Within r²SCAN+U, Ni2Te3O8 [C2/c] is found to have a formation energy from the elements of -1.23 eV per atom. Sr2Bi2Se5 (strontium bismuth selenide) [P-3m1] was studied in r²SCAN+rVV10, where its layer exfoliation energy equals 18.1 meV/Å^2. the cubic perovskite LaGaO3 (110) surface was studied in HSE06, as a correction to r²SCAN (remark: the crystal distorts in a learned potential), where its HSE06 ionization potential equals 7.38 eV and its HSE06 electron affinity equals 2.65 eV. Ti3InB (titanium indium boride) [Pm-3m] was studied in r2SCAN, where its formation energy from the elements equals -0.47 eV per atom. Within r2SCAN, Y2FeGe4 (yttrium iron germanide) [P21] is found to have a highest magnetic moment on any atom of 2.16 μ_B, a magnetization of 0.00 T, a modulus of the electron spin polarization P(EF) of 0.00 % and an energy gain of the FM state over the most stable alternative spin configuration of -29 meV per magnetic atom. the InGeTe3 (0001) surface [P-31m] was studied in r2SCAN, where its E_vac − E_VBM equals 5.53 eV. Within r2SCAN, Fe5Ir3 [Cmmm] is found to have a bulk elastic modulus of 237 GPa. CaMn2F6 (calcium manganese fluoride) [P42/mnm] was studied in HSE06, where its computed band gap equals 5.20 eV.